Computed values

When tetragonal Y3PdCu2 (P4/mmm) is calculated with r2SCAN+SOC, the volume is 21 Å^3/atom. We ran vdW-DF-C09 on Cr3N2 (R-3c) and found that its density of states N(E) averaged over approximately E_F ± 0.2 eV is 0.952 states/eV per atom. We ran DFT-PBEsol on the (10-10) face of hexagonal BaY3Ru (P63/mmc) (13.4 Å film) and found that its density of states N(E) averaged over approximately E_F ± 0.2 eV is 1.149 states/eV per atom. When the Zn_Pd defect in tetragonal Ca3Pd4Al4 (I-42m) (1 in 12) is calculated with DFT-r2SCAN, the unit-cell edge length a is 7.727 Å, the unit cell dimension c is 7.721 Å, the mean dopant–neighbour distance over the 4 closest atoms is 2.555 Å and the relative change in mean atomic volume is 0.358 %. We ran DFT-r2SCAN on the Bi_Ti defect in A15 Ti3Ir (1 in 24) and found that its substitutional energy is 1.0 eV. We ran vdW-DF on Ba2Ga3Si (Fmmm) and found that its density of states N(E) averaged over approximately E_F ± 0.4 eV is 0.464 states/eV per atom. We ran DFT-r2SCAN on the (11-20) face of trigonal BaMnWO6 (P312) (5.1 Å film) and found that its maximum spin magnetic moment on a single atom is 2.397 Bohr magnetons. When an ultrathin sheet of orthorhombic Pb5SnSe6 (Amm2) (2 layers) is calculated with r2SCAN+rVV10 (remark: doubtful), the electron affinity is 3.0 eV. When monoclinic NaLiMgTe2 (Cm) is calculated with DFT-r2SCAN, the Θ_D (elastic) is 212.1 K. When the (0 0 1) face of tetragonal IrNi2 (I4/mmm) (15.4 Å film) is calculated with r2SCAN+rVV10, the work function is 4.9 eV. We ran DFT-HSE06 on the neutral v_Pd defect in cubic YRhPdIn (F-43m) (32-atom cell) and found that its density of states N(E) averaged over approximately E_F ± 0.4 eV is 0.497 states/eV per atom. We ran r2SCAN+rVV10 on monoclinic Zr2Pt2S3Se5 (Pm) and found that its volume is 22 Å^3/atom.